With harmonic transition-state theory on RPBE//rev-vdW-DF2, we obtain for the reaction AlCpCl* → Al(Cp)* + Cl* on Al/Ru-terminated RuAl(110) (remark: an adsorbate's ring lies on the surface, and has nearly left its metal) a log10 of the forward rate constant in s⁻¹ (200 °C) of 5.1, a log10 of the forward rate constant in s⁻¹ (300 °C) of 6.4, a log10 of the forward rate constant in s⁻¹ (400 °C) of 7.2 and a log10 of the backward rate constant in s⁻¹ (300 °C, per site at unit coverages) of 12.7.
With PBEsol on HSE06 geometries, we obtain for a Ca–Ga defect pair (Ca<sub>Ga</sub>–Ga<sub>i</sub>) in β-Ga<sub>2</sub>O<sub>3</sub> (C2/m) (charge +1, spin 1/2, on the Ga site with 6 O at a mean 2.00 Å, about C1 symmetry, nucleus: O with 3 Ga at 1.84 to 1.94 Å, 2.91 Å from the atom with the most spin) (remark: this charge is never the stable one) an isotropic ¹⁷O hyperfine coupling a of -82.0 MHz, an axial ¹⁷O hyperfine coupling b (A∥ = a + 2b) of -11.5 MHz, a quadrupole coupling eQVzz/h of ¹⁷O of 5.96 MHz and a net spin on the atom (in its Voronoi cell) of 0.081 electrons.
With optB88-vdW on rev-vdW-DF2 geometries, we obtain for an ordered monolayer of the phosphonic acid C11H25O3P (R-PO(OH)2 → RPO3H* + ½ H2, R = undecyl) on clean Ir(111) (5.24 molecules per nm², 1 per cell) (remark: not checked against measurements; noisy by about 0.05 eV) a work function of the uncoated surface of 5.77 eV.
Calculations on the reaction Zr-O-H* + SiMe3(NMe2) → Zr-O-SiMe3* + HNMe2 (next cycle's ligand exchange; following O-H* + ZrCl4 → O-ZrCl3* + HCl and then O-ZrCl3* + H2O → O-ZrCl2(OH)* + HCl and then O-ZrCl2(OH)* + H2O → O-ZrCl(OH)2* + HCl and then O-ZrCl(OH)2* + H2O → O-Zr(OH)3* + HCl; the grafted Zr is bonded to one O and one OH of the surface) on α-cristobalite SiO2(101) with 4.9 single silanols per nm² (1.63 nm² cell) with HSE06-D3(BJ)//r2SCAN+rVV10 (remark: r2SCAN+rVV10 missed its lab check on barriers; the barrier may be largely the molecule's release from another site) yield an activation barrier (from the adsorbed state) of 0.49 eV, a transition-state energy (relative to the separated reactants) of -0.37 eV, a reverse barrier (from the adsorbed products) of 1.01 eV and an overall barrier (largest rise from any state to a later one, desorption included) of 0.49 eV.
With HSE, we obtain for a Si vacancy near the interface of HfO<sub>2</sub>/SiO<sub>2</sub> on Si<sub>0.75</sub>Ge<sub>0.25</sub>(001) pseudomorphically strained to Si (4.5 Å into the Si0.75Ge0.25 from interface 4, the lower (001) face of Si0.75Ge0.25 against SiO2, at a site bonded to 1 Ge + 3 Si) (remark: one site in one model; one charge is only metastable; includes a wider rearrangement of the stack; not converged with the cell's size; this method missed its lab check) a transition level above valence band of Si0.75Ge0.25 (+1/0) of -0.06 eV, a transition level below conduction band of Si0.75Ge0.25 (+1/0) of 0.97 eV, a transition level above valence band of amorphous HfO2 (+1/0) of 3.43 eV, a transition level below conduction band of amorphous HfO2 (+1/0) of 2.12 eV, a transition level above valence band of amorphous SiO2 (+1/0) of 4.00 eV and a transition level below conduction band of amorphous SiO2 (+1/0) of 3.47 eV.
Calculations on Pt at the symmetric [1-210] tilt grain boundary with (10-11) boundary plane in hcp Ru (substituting on the most compressed Ru site, one solute atom per 0.66 nm²) with r²SCAN (remark: this method missed its lab check) yield a segregation energy from a substitutional site in bulk Ru (negative if bound) of -0.02 eV.
Calculations on a Cl atom (bonded to Cl, and to N and Hf of the surface) of intact adsorbed Cl2 on aminated monoclinic HfO2(001), with 3.8 bridging NH2 and 3.8 bridging OH per nm² (coverage 0.95 per nm²) with PBEsol ΔSCF on r2SCAN+rVV10 geometries (remark: not checked against measurements; the surface is metastable, as it has a lower form; at best metastable, as a reacted form is lower; a bond of the surface opens; less sure, as electrons probably drifted into a level that the hole pulls down) yield a core-level Cl 2p3/2 binding-energy shift (relative to Cl bonded to Cl in gaseous Cl2) of -3.61 eV.
With r2SCAN+rVV10, we obtain for the etch reaction SnF4(s) + 3 HI(g) → SnFI3(g) + 3 HF(g) of bulk SnF4 (I4/mmm) an overall reaction energy per atom removed of 0.16 eV.
With rev-vdW-DF2//r2SCAN+rVV10, we obtain for the ligand transfer F* + AlCl(CH3)2 → Cl* + AlF(CH3)2, which hands Cl to a top Zr atom (originally bonded to 5 F and 3 O; already with 2 Cl in place of as many F) on fluorinated monoclinic ZrO2(-111), with 18.0 F per nm² (1.33 nm² cell) (remark: not checked against measurements; the ligand ends on another atom; the starting surface has a lower form; the surface is metastable, as it has a lower form) a reaction energy (from the most strongly bound state found to the separated products) of 1.56 eV.
Calculations on W on Al's site in ScAl (Pm-3m) with RPBE on r2SCAN geometries (remark: not checked against measurements) yield a solution energy (against bulk W and bulk Al) of 0.55 eV.
Calculations on a Ga atom (bonded to 4 O; 2.55 Å from the defect) at an O vacancy (charge +2; the missing O was bonded to 2 Ga and 2 Zn; nearest metals Ga at 2.1 Å, Zn at 2.2 Å, Zn at 2.5 Å, Ga at 2.6 Å and Ga at 3.4 Å) in a-In–Ga–Zn–O with cation ratio In:Ga:Zn = 1:2:1 with r²SCAN (remark: such values missed their lab check; a learned potential made the glass) yield a quadrupole coupling C_Q of ⁷¹Ga of -15.9 MHz and a field-gradient asymmetry η of 0.77.
With PBE0-D3(BJ) on r2SCAN+rVV10 geometries, we obtain for the reaction La-O + HCl → La-Cl + H-O of one molecule with one La-O bond in non-crystalline La<sub>2</sub>O<sub>3</sub> (at one 2.46 Å bond picked as typical, with the attacked La bonded to 7 O, and the leaving O to 4 La at angles of 104°, 106° and 135° to the bond) (remark: a learned potential made the glass) a calculated gap of the cell at Γ (before the molecule comes) of 5.51 eV.
With HSE06 on r2SCAN geometries, we obtain for an O atom (bonded to 2 In and 2 Zn; 3.84 Å from the defect) at interstitial H (charge -1; as a hydroxyl; nearest metals Zn at 2.2 Å, Zn at 2.4 Å, Zn at 2.5 Å, Zn at 2.5 Å and Zn at 2.6 Å) in In-Zn-O in the amorphous phase (In:Zn at. ratio 1:3) (remark: such values missed their lab check; a learned potential made the glass; it may ionize in a larger cell; metals trap two of the electrons, and in HSE06 such forms are almost never as stable as charge +1) a quadrupole coupling C_Q of ¹⁷O of -1.92 MHz.
Calculations on MoOCl<sub>4</sub>(ads) → MoCl<sub>4</sub>(ads) + O(ads) on Mo<sub>3</sub>Si(110) (Si termination, H precoverage 14.8 nm⁻²) (1.35 nm² cell) with harmonic transition-state theory on RPBE//rev-vdW-DF2 (remark: the layer rearranges into a higher form than its reference, and a lower one may exist; it may split as it lands; the saddle has no imaginary mode on a rigid slab; the saddle is mainly another motion than the bond's breaking; may be too fast, as any rise to the separated fragments isn't counted) yield a log10 of the forward rate constant in s⁻¹ (200 °C) of 2.8, a log10 of the forward rate constant in s⁻¹ (300 °C) of 4.5 and a log10 of the forward rate constant in s⁻¹ (400 °C) of 5.6.
Calculations on the aqueous conversion of [CuBr2]⁻ (linear, singlet) to [CuBr2(H2O)]⁻ (trigonal planar, singlet) (balanced by liquid water) with ωB97M-V/SMD//B3LYP-D4 with 12 explicit outer waters and a learned potential's vibrations (remark: not checked against measurements; unsure by about 10 kJ/mol) yield a standard Gibbs energy change at 25 °C of 2.0 kJ/mol.
Calculations on an O atom (bonded to 4 Zn; 3.81 Å from the defect) at interstitial H (charge -1; as a hydroxyl; nearest metals Ga at 2.4 Å, Zn at 2.4 Å, Zn at 2.8 Å, Zn at 3.0 Å and Zn at 3.1 Å) in Ga-Zn-O in the amorphous phase (Ga:Zn at. ratio 1:5) with r²SCAN (remark: not checked against measurements; a learned potential made the glass; metals trap two of the electrons, and in HSE06 such forms are almost never as stable as charge +1; includes a lasting rearrangement of the glass; without the cell's charged background, about 0.2 eV higher per unit of positive charge; with the core hole its sign may differ) yield an initial-state O 1s binding-energy shift (relative to its element's mean in the defect-free film) of -0.18 eV and an initial-state O 1s binding-energy shift (relative to the same atom without the defect) of -0.14 eV.
With BEEF-vdW + harmonic transition-state theory on rescaled rev-vdW-DF2 geometries and vibrations, we obtain for outward diffusive transport of H at the mixed Co–Si termination of CoSi<sub>2</sub>(110) (the most weakly bound atom of an adsorbed layer of 9.9 H atoms/nm² (8 per cell), with the others left on the surface, from its most stable site 2.15 to 4.3 Å deep to that up to 2.15 Å deep, no tunneling) (remark: not checked against measurements) a log10 of the rate constant in s⁻¹ (200 °C) of 11.2, a log10 of the rate constant in s⁻¹ (300 °C) of 11.6 and a log10 of the rate constant in s⁻¹ (400 °C) of 11.8.
Calculations on an O atom (bonded to 4 In at 2.09 to 2.22 Å) in amorphous In-Zn oxide (In:Zn = 5:1) (defect-free, quenched sample 3) with LAK on r2SCAN geometries (remark: such values missed their lab check; a learned potential made the glass) yield a quadrupole coupling C_Q of ¹⁷O of -2.66 MHz.
Calculations on O on As's site next to interstitial H in zinc-blende AlAs (F-43m) (charge +2, Cs symmetry) with HSE06 at r2SCAN's lattice yield a bond length O-H (at the defect, 64-site cell, one k-point) of 0.974 Å.
With r²SCAN, we obtain for a Cl–vacancy defect pair (Cl<sub>O</sub>–v<sub>O</sub>) in α-BeO (in the lowest form on its migration path) (remark: a rival form or path lies close; not checked against measurements) a lowest principal value of the elastic dipole (positive if it expands the crystal) (charge +1, Fermi level at the valence band top) of 10.5 eV, a middle principal value of the elastic dipole (positive if it expands the crystal) (charge +1, Fermi level at the valence band top) of 11.3 eV and a highest principal value of the elastic dipole (positive if it expands the crystal) (charge +1, Fermi level at the valence band top) of 16.3 eV.
Calculations on gaseous Hf(SiH3)(NMe2)3 (name: tris(dimethylamido)(silyl)hafnium) with binary-encounter-Bethe (BEB) theory on G0W0 levels//ωB97X-D3(BJ) (remark: not checked against measurements) yield an electron-impact ionization rate coefficient (Maxwellian electrons, kT = 2 eV) of 1.6e-15 m³/s, an electron-impact ionization rate coefficient (Maxwellian electrons, kT = 3 eV) of 1.1e-14 m³/s, an electron-impact ionization rate coefficient (Maxwellian electrons, kT = 5 eV) of 5.9e-14 m³/s and an electron-impact ionization rate coefficient (Maxwellian electrons, kT = 10 eV) of 2.8e-13 m³/s.
Calculations on the reaction O-H* + AlHMe2 → O-AlMe2* + H2 (first ligand exchange) on α-Al<sub>2</sub>O<sub>3</sub>(0001) hydroxylated to 15.3 bridging OH/nm² (1.37 nm² cell) with transition-state theory on r2SCAN+rVV10 (remark: this method missed its lab check on barriers; a higher saddle may lie on the way; other bonds change too) yield a log10 of the rate constant of crossing the barrier in s⁻¹ (from the adsorbed state, 100 °C) of 8.3, a log10 of the rate constant of crossing the barrier in s⁻¹ (from the adsorbed state, 200 °C) of 9.2, a log10 of the rate constant of crossing the barrier in s⁻¹ (from the adsorbed state, 300 °C) of 9.8 and a log10 of the rate constant of crossing the barrier in s⁻¹ (from the adsorbed state, 400 °C) of 10.2.
Calculations on Ir on In's site in InAl3As4 (P-43m) (an ordered alloy) with r²SCAN yield a Bader charge of the Ir atom (defect charge +2) of -0.18 e and a Bader charge of the Ir atom (defect charge +1) of -0.19 e.
Calculations on Ta replacing B in Al<sub>7</sub>BN<sub>8</sub> (Cm) (an ordered alloy) with DD-RSH-CAM (remark: spin-orbit coupling matters here, and is left out; less sure for a partly filled d or f shell; a charge may not be stable; the carriers may be the host's own) yield a transition level below conduction band (-2/-4) of 0.02 eV.